DFT results

According to r2SCAN meta-GGA, Cu3GeS4 (space group I-42m) has a bulk modulus B0 of 87 GPa.
According to r²SCAN+rVV10, TlBa6Ru2Nb3O18 (space group P-3m1) has a bulk modulus B0 of 93 GPa.
According to r²SCAN+D4, Li2Te7 (space group P-3m1) has a crystallographic density Dx of 5.70 g/cm3, an energy relative to competing phases of 115 meV atom⁻¹ and an electronic DOS g(EF) of 0.02 per eV per atom.
According to r2SCAN meta-GGA, Ti18Al5Sn7N9 (space group Amm2) has a rigidity modulus of 97 GPa and a Young's modulus of elasticity of 237 GPa.
At the derived from HSE06, and from the study of self-trapping (r²SCAN, with the carrier's self-interaction removed), with any spin-orbit correction level, Rb6Al3H4F11 (space group Pmm2) shows a calculated band gap (including any spin-orbit correction) minus the self-trapped hole level depth of 2.24 eV.
According to r2SCAN meta-GGA, Pb2GeO6 (space group Pbcn) has a bulk modulus B0 of 160 GPa.
According to DFT (PBEsol), Ag2Cd2AlV3O12 (010) (space group Cc) has a surface formation energy of 0.50 J m⁻².
At the r²SCAN+rVV10 level, Tl(IO3)(SeO4) (space group P2_1) shows a calculated minimum direct band gap of 2.95 eV.